## FeRhAl2 (P4/mmm), (110) surface, 8.2 Å film
BEEF-vdW results
remark: doubtful: it includes the strain energy of another functional's geometry
surface formation energy: 2.2 J/m²

## cubic Zr3Zn3N (Fd-3m), cadmium substituting for zirconium (Cd_Zr), 1-in-12 replacement
PBEsol results
substitutional energy: 2.2 eV

## orthorhombic Cs2Cu2SSe(010) surface (Amm2), d_slab = 10.7 Å
vdW-DF3-opt1 results
ionization energy: 2.5 eV

## tetragonal HfTa3WC5(110) surface (I4mm), d_slab = 8.9 Å
rev-vdW-DF2 results
workfunction: 3.9 eV

## orthorhombic Ti5Nb(010) surface (Amm2), d_slab = 6.5 Å
r2SCAN results
electronic DOS in a window of about ±0.2 eV centered on the Fermi energy: 1.472 states/eV per atom

## hexagonal LaRhP(11-20) surface (P63/mmc), d_slab = 8.2 Å
PBEsol results
theoretical Eg: 0.0 eV
expt.: bulk LaRhP (phase not stated): band gap 0 eV (a metal, no gap)

## tetragonal CdIn2O4 (I41/amd), sodium substituting for cadmium (Na_Cd), 1-in-4 replacement
r²SCAN+D3(BJ)-ATM results
substitutional energy: 1.3 eV

## CsCl-type VRu, lead substituting for ruthenium (Pb_Ru), 1-in-16 replacement
r2SCAN results
electronic DOS in a window of about ±0.4 eV centered on the Fermi energy: 1.491 states/eV per atom

## trigonal W3VS7Se (P3m1)
r²SCAN+D3(BJ) results
electronic DOS in a window of about ±0.4 eV centered on the Fermi energy: 0.120 states/eV per atom
spin polarization near the Fermi level: -44.51 %
maximum atom-resolved spin moment: 0.928 Bohr magnetons

## tetragonal Mo7Ag (P4/mmm), neutral antisite molybdenum on the silver sublattice (Mo_Ag), Mo-rich environment, 32 atoms per supercell
r²SCAN+rVV10 results
defect formation enthalpy ΔHf: -0.1 eV

## orthorhombic CaMnOS(100) surface (Cmc21), d_slab = 9.4 Å
PBEsol results
remark: not the ground state
theoretical Eg: 0.3 eV

## Mg2GeSiO6 (Cc)
revTPSS results
theoretical Eg: 3.6 eV